TASK on r²SCAN+rVV10 geometries predicts that 2H-MoS<sub>2</sub> (P63/mmc) with a substitutional Cl_S density of 3.7×10²⁰ cm⁻³ (1% of the S sublattice) (bulk layered crystal, periodic array of neutral dopants, at the undoped r2SCAN+rVV10 lattice, site symmetry m, no spin-orbit coupling) (remark: not checked against measurements; another form is close in energy, and other methods may prefer it) has an energy of the conduction valley at K relative to the valley between Γ and K (undoped host) of -0.072 eV.